Calculations on As_In in indium gallium zinc oxide (ZnInGaO4) (space group R3m) (ordered model, q = 0, defect density 1e20 cm⁻³, orientational average) with PBEsol (partly with r²SCAN force constants) + T-matrix and Boltzmann transport (remark: the same calculation in r2SCAN missed its lab check; the real, disordered material conducts heat much less well) yield a lattice thermal conductivity at 300 K with defect scattering from the mass difference only of 22.7 W/mK and a LTC at 300 K with the defect modelled solely by changes in interatomic force constants of 19.3 W/mK.